{"compound": "TiN electrode on a bilayer dielectric of 1.2-nm-thick HfO₂ and 0.5-nm-thick SiO₂ with 2 carbon and 1 nitrogen atoms in the oxygen plane", "method": "GGA-PBE", "work of separation (WoS) [J/m2]": 8.23}
{"compound": "CsBa₄Pt₄Au", "space_group": "#36", "system": "nonmagnetic calculation", "method": "GGA-PBE", "atomic volume [Å³/atom]": 33.0}